Zr$_{3}$Ir/4H-SiC(0001) Schottky junction
functional: r2SCAN
interfacial energy: 0.59 J/m^2

iridium/6H-SiC(000-1) Schottky junction
functional: r2SCAN
interfacial energy: 0.47 J/m^2